Calculated properties

Formula; Symmetry; Functional; Remark; Result
NaCa2AgBr6; R3; DFT-PBEsol; -; "Voigt–Reuss–Hill shear modulus 8.14 GPa; VRH-averaged elastic modulus E 22.26 GPa; elastic constant C11 37.63 GPa; elastic constant C12 22.45 GPa; elastic constant C13 23.64 GPa; elastic constant C33 37.82 GPa"
PbGeSi4; Imm2, orthorhombic; DFT-r2SCAN; -; "Voigt–Reuss–Hill shear modulus 51.03 GPa; VRH-averaged elastic modulus E 124.6 GPa; ν_VRH 0.220; isotropic aggregate V_P 5.528 km/s; polycrystalline transverse sound velocity 3.310 km/s"
IrRu5Ti2; Amm2, orthorhombic; PET-MAD-S 1.6 (machine-learned potential); -; "Voigt–Reuss–Hill shear modulus 66.49 GPa; VRH-averaged elastic modulus E 180.8 GPa; ν_VRH 0.360; isotropic aggregate V_P 5.109 km/s; polycrystalline transverse sound velocity 2.391 km/s; Debye temperature from elastic constants 331.3 K"
Cu4SiGeS4Te2; Cm, monoclinic; MACE-MPA-0 (machine-learned potential); -; "Voigt–Reuss–Hill shear modulus 23.32 GPa; VRH-averaged elastic modulus E 61.35 GPa; maximum phonon frequency at Γ (simulation cell) 422.2 cm^-1; ΔE_mix vs. Imm2 Cu2GeS2Te and Imm2 Cu2SiS2Te 1.985 meV/atom; ν_VRH 0.315; isotropic aggregate V_P 4.227 km/s"
AlInSe2; C2/c, monoclinic; PET-OMat-S (machine-learned potential); -; "Voigt–Reuss–Hill shear modulus 6.90 GPa; VRH-averaged elastic modulus E 17.69 GPa; ν_VRH 0.282; isotropic aggregate V_P 2.287 km/s; polycrystalline transverse sound velocity 1.261 km/s; Debye temperature from elastic constants 136.7 K"
PtIrWV; Pmmm, orthorhombic; PET-OMat-S (machine-learned potential); -; "Voigt–Reuss–Hill shear modulus 150.5 GPa; VRH-averaged elastic modulus E 383.9 GPa; ν_VRH 0.275; isotropic aggregate V_P 5.253 km/s; polycrystalline transverse sound velocity 2.925 km/s; Debye temperature from elastic constants 396.1 K"
Ga2AlAu3O6; C2/m, monoclinic; MACE-MPA-0 (machine-learned potential); -; "Voigt–Reuss–Hill shear modulus 53.62 GPa; VRH-averaged elastic modulus E 142.5 GPa; ν_VRH 0.329; isotropic aggregate V_P 4.668 km/s; polycrystalline transverse sound velocity 2.358 km/s; Debye temperature from elastic constants 341.5 K"
SnZn2AuCa; I4mm, tetragonal; SevenNet-l3i5 (machine-learned potential); -; "Voigt–Reuss–Hill shear modulus 7.78 GPa; VRH-averaged elastic modulus E 22.24 GPa; elastic constant C11 55.48 GPa; elastic constant C12 45.08 GPa; elastic constant C13 50.28 GPa; elastic constant C33 84.70 GPa"
Nb2TiCN2; I4/mmm, tetragonal; PET-MAD-S 1.6 (machine-learned potential); -; "Voigt–Reuss–Hill shear modulus 126.7 GPa; VRH-averaged elastic modulus E 324.1 GPa; elastic constant C11 410.1 GPa; elastic constant C12 263.2 GPa; elastic constant C13 98.08 GPa; elastic constant C33 467.9 GPa"
AlGa4CuTe8; P-42m, tetragonal; DFT-PBEsol; -; "Voigt–Reuss–Hill shear modulus 20.95 GPa; VRH-averaged elastic modulus E 52.64 GPa; elastic constant C11 54.91 GPa; elastic constant C12 29.31 GPa; elastic constant C13 25.80 GPa"
SrYAgSeTe2; Cmcm; SevenNet-0 (machine-learned potential); -; "Voigt–Reuss–Hill shear modulus 15.64 GPa; VRH-averaged elastic modulus E 41.61 GPa; maximum phonon frequency at Γ (simulation cell) 142.3 cm^-1; ν_VRH 0.331; isotropic aggregate V_P 3.248 km/s; polycrystalline transverse sound velocity 1.634 km/s"
ZrK2TeO6; Fm-3m, cubic; SevenNet-0 (machine-learned potential); -; "Voigt–Reuss–Hill shear modulus 95.10 GPa; VRH-averaged elastic modulus E 234.1 GPa; elastic constant C11 304.9 GPa; elastic constant C12 64.75 GPa; elastic constant C44 81.33 GPa; ν_VRH 0.231"
LaPtAs; P-6m2; MACE-MPA-0 (machine-learned potential); -; "Voigt–Reuss–Hill shear modulus 39.51 GPa; VRH-averaged elastic modulus E 104.4 GPa; elastic constant C11 182.8 GPa; elastic constant C12 98.96 GPa; elastic constant C13 56.03 GPa; elastic constant C33 124.6 GPa"
GaAg3Ba2; Pmm2, orthorhombic; MACE-MPA-0 (machine-learned potential); -; "Voigt–Reuss–Hill shear modulus 14.55 GPa; VRH-averaged elastic modulus E 37.17 GPa; ν_VRH 0.278; isotropic aggregate V_P 2.779 km/s; polycrystalline transverse sound velocity 1.542 km/s; Debye temperature from elastic constants 164.2 K"
MgCd3S2Se2; P3m1, trigonal; PET-OMat-S (machine-learned potential); -; "Voigt–Reuss–Hill shear modulus 16.46 GPa; VRH-averaged elastic modulus E 44.39 GPa; elastic constant C11 72.13 GPa; elastic constant C12 40.78 GPa; elastic constant C13 33.29 GPa; elastic constant C33 78.93 GPa"
InBaLiSb2; I-4m2, tetragonal; DFT-PBEsol; -; "Voigt–Reuss–Hill shear modulus 16.88 GPa; VRH-averaged elastic modulus E 44.04 GPa; elastic constant C11 73.57 GPa; elastic constant C12 13.39 GPa; elastic constant C13 26.63 GPa; elastic constant C33 57.77 GPa"
Cd2SrK2S4; C2/m, monoclinic; MACE-MPA-0 (machine-learned potential); -; "Voigt–Reuss–Hill shear modulus 10.02 GPa; VRH-averaged elastic modulus E 26.04 GPa; ν_VRH 0.299; isotropic aggregate V_P 3.234 km/s; polycrystalline transverse sound velocity 1.732 km/s; Debye temperature from elastic constants 188.2 K"
HgCdMg3SeTe4; Cm, monoclinic; PET-OMAD-S (machine-learned potential); -; "Voigt–Reuss–Hill shear modulus 11.23 GPa; VRH-averaged elastic modulus E 30.65 GPa; maximum phonon frequency at Γ (simulation cell) 273.9 cm^-1; ΔE_mix vs. Imm2 Cd4HgSeTe4 and Imm2 Mg4HgSeTe4 -2.345 meV/atom; ν_VRH 0.364; isotropic aggregate V_P 3.243 km/s"
B4PBiSb2; R3m, rhombohedral; DFT-PBEsol; -; "Voigt–Reuss–Hill shear modulus 84.21 GPa; VRH-averaged elastic modulus E 200.5 GPa; elastic constant C11 223.8 GPa; elastic constant C12 55.47 GPa; elastic constant C13 38.02 GPa"
AuSn2Sb; R3m; PET-OMAD-S (machine-learned potential); -; "Voigt–Reuss–Hill shear modulus 14.47 GPa; VRH-averaged elastic modulus E 40.23 GPa; elastic constant C11 74.01 GPa; elastic constant C12 47.28 GPa; elastic constant C13 57.24 GPa; elastic constant C33 85.16 GPa"
Au2SiS3; Cmc2_1, orthorhombic; MACE-MPA-0+D3(BJ) (machine-learned potential); doubtful: it relaxed to a cell whose proportions differ from the given one's by over 8%; "Voigt–Reuss–Hill shear modulus 18.06 GPa; VRH-averaged elastic modulus E 47.55 GPa; ν_VRH 0.317"
Sr6TiO8; Fm-3m; DFT-PBEsol; -; "Voigt–Reuss–Hill shear modulus 61.05 GPa; VRH-averaged elastic modulus E 151.6 GPa; elastic constant C11 188.9 GPa; elastic constant C12 52.06 GPa; elastic constant C44 56.57 GPa"
Ba3PCl3; Pm-3m; PET-OMAD-S (machine-learned potential); -; "Voigt–Reuss–Hill shear modulus 17.73 GPa; VRH-averaged elastic modulus E 44.56 GPa; elastic constant C11 75.91 GPa; elastic constant C12 7.88 GPa; elastic constant C44 11.10 GPa; ν_VRH 0.257"
HfCuNi; I4mm; PET-OMat-S (machine-learned potential); -; "Voigt–Reuss–Hill shear modulus 57.20 GPa; VRH-averaged elastic modulus E 151.8 GPa; elastic constant C11 186.1 GPa; elastic constant C12 136.1 GPa; elastic constant C13 103.9 GPa; elastic constant C33 261.5 GPa"
AlGaInAs3; Cc, monoclinic; GFN1-xTB (tight binding); -; "Voigt–Reuss–Hill shear modulus 22.03 GPa; VRH-averaged elastic modulus E 58.15 GPa; ν_VRH 0.320; calculated Vickers hardness (empirical relation) 3.326 GPa; isotropic aggregate V_P 4.024 km/s; polycrystalline transverse sound velocity 2.071 km/s"
Re2S3Te; Pm, monoclinic; HSE06+D3(BJ); -; "Voigt–Reuss–Hill shear modulus 39.84 GPa; VRH-averaged elastic modulus E 100.0 GPa; ν_VRH 0.255"
HfSeTe; F-43m, cubic; DFT-r2SCAN; -; "Voigt–Reuss–Hill shear modulus 22.62 GPa; VRH-averaged elastic modulus E 56.47 GPa; elastic constant C11 61.18 GPa; elastic constant C12 25.54 GPa; elastic constant C44 26.52 GPa; ν_VRH 0.248"
InCdCrF6; P312, trigonal; DFT-PBEsol; -; "Voigt–Reuss–Hill shear modulus 10.09 GPa; VRH-averaged elastic modulus E 27.52 GPa; elastic constant C11 69.30 GPa; elastic constant C12 48.73 GPa; elastic constant C13 22.84 GPa; elastic constant C33 28.21 GPa"
TaRhBa2O6; Fm-3m, cubic; DFT-PBEsol; -; "Voigt–Reuss–Hill shear modulus 99.83 GPa; VRH-averaged elastic modulus E 253.5 GPa; elastic constant C11 360.5 GPa; elastic constant C12 95.03 GPa; elastic constant C44 82.40 GPa"
Ga2Tl2STe3; P3m1, trigonal; DFT (LDA); -; "Voigt–Reuss–Hill shear modulus 14.72 GPa; VRH-averaged elastic modulus E 37.82 GPa; elastic constant C11 64.42 GPa; elastic constant C12 20.90 GPa; elastic constant C13 14.16 GPa; elastic constant C33 43.16 GPa"
ZrSrP2O8; C2/m, monoclinic; DFT-PBEsol; -; "Voigt–Reuss–Hill shear modulus 39.77 GPa; VRH-averaged elastic modulus E 98.68 GPa; ν_VRH 0.241; isotropic aggregate V_P 5.640 km/s; polycrystalline transverse sound velocity 3.296 km/s"
GaVTa; Imma, orthorhombic; MACE-MPA-0 (machine-learned potential); -; "Voigt–Reuss–Hill shear modulus 82.71 GPa; VRH-averaged elastic modulus E 213.9 GPa; ν_VRH 0.293; isotropic aggregate V_P 5.089 km/s; polycrystalline transverse sound velocity 2.755 km/s; Debye temperature from elastic constants 368.5 K"